Calculated properties

monoclinic CoMn2TcO6 [P21/c]; r²SCAN+U; mass per unit volume 5.71 g/cm3; density of states at the Fermi energy 0.043 per eV per atom